DFT results

When Ruddlesden-Popper Mn2K3F7 is calculated with r²SCAN+rVV10, the net spin moment is 0.00 μB per atom.

We ran r2SCAN on a neutral O vacancy in SnV2O7 [P21] (O-rich) and found that its defect formation enthalpy ΔHf is 4.08 eV.

When As2O5 [Pnma, No. 62] is calculated with DD-RSH-CAM with spin-orbit coupling, the calculated Eg^dir − Eg (DD-RSH-CAM) is 0.01 eV.

When BaCd2As2 [I4/mmm] is calculated with r²SCAN+rVV10, the average volume per atom is 26.1 Å³/atom.

We ran LDA on BeV2Ta3Si3 [P63/mcm, No. 193] and found that its net spin moment is 0.00 μB per atom.

When Al5Ga4Sb9 [C2, No. 5] is calculated with r²SCAN+rVV10, the E_form is -0.22 eV atom⁻¹.

When Pd33Se4 [R3, No. 146] is calculated with r²SCAN+rVV10 (remark: the magnetic order is undecided), the largest atomic magnetic moment is 0.20 Bohr magnetons, the magnetisation μ0M is 0.07 T, the absolute value of the spin polarization at EF is 22 % and the min(E_non-FM) − EFM is 1 meV per magnetic atom.

When GaHg2Ta [P4/mmm, No. 123] is calculated with r2SCAN, the E_form is 0.29 eV atom⁻¹.